Simulation summary

compound & symmetry & theory & result \\
\hline
Rb3BiS3 & P2_13 & r²SCAN+rVV10 & calculated Eg 2.9 eV \\
CaAgAu2 & Pmmn & DFT (r2SCAN) & calculated Eg 0.0 eV \\
C18H33N3O5 & P1 & r²SCAN+rVV10 & E(VB) − E(VB−1) 0.25 eV \\
C14H13NO3S & P-1 & r²SCAN+rVV10 & shear modulus of elasticity 4.8 GPa; Young's modulus of elasticity 12.8 GPa; Poisson's ratio ν 0.32; mass density 1.51 g/cm³; bulk modulus 11.4 GPa; universal elastic anisotropy index 5.0 \\